First-principles data

formula; system; theory; remark; result
Ge(100)-p(2×2) (clean, buckled dimers); "Cl atom (in Cl3Hf; bonded to Hf, and to Ge of the surface) of the adsorbed product of the step HfCl4 → HfCl3* + Cl*, at a coverage of 0.78/nm²"; r2SCAN+rVV10; the product may have lower forms; "d_Cl-Hf 2.44 angstrom; Cl(adsorbate)-Ge(surface) bond distance 2.53 angstrom; height along the surface normal, measured from the adsorbate-free slab's topmost heavy atom 1.5 angstrom"
AlN(0001), with OH on three in four of the top Al atoms and H2O on the rest; "Cl atom (bonded to Hf; accepting 3 H bonds from O; one of 4 alike) of intact adsorbed HfCl4, coverage 1.00 per nm²"; r2SCAN+rVV10; "the slab has an unscreened polarization field; the surface is metastable, as it has a lower form; at best metastable, as a reacted form is lower; a bond of the surface opens"; "d_Cl-Hf 2.65 angstrom; shortest H-bond length H···A (accepted from O) 2.10 angstrom; height along the surface normal, measured from the adsorbate-free slab's topmost heavy atom 2.3 angstrom"
Ir(111), with a quarter layer of O in fcc hollows (2×2); "Cl atom (bonded to Hf; one of 2 alike) of intact adsorbed HfCl4, coverage 0.98 per nm²"; r2SCAN+rVV10; -; "d_Cl-Hf 2.34 angstrom; height along the surface normal, measured from the adsorbate-free slab's topmost heavy atom 2.2 angstrom"
amorphous InGaZnO4 surface at a coverage of 6.9 OH per nm²; "Cl atom (in Cl3Hf; bonded to Hf; one of 2 alike) of the adsorbed product of the step O-H* + HfCl4 → O-HfCl3* + HCl, at a coverage of 0.86/nm²"; r2SCAN+rVV10; "one small patch, and a learned potential made the glass; the surface is metastable, as it has a lower form; the product may have lower forms"; "d_Cl-Hf 2.37 angstrom; height along the surface normal, measured from the adsorbate-free slab's topmost heavy atom 2.9 angstrom"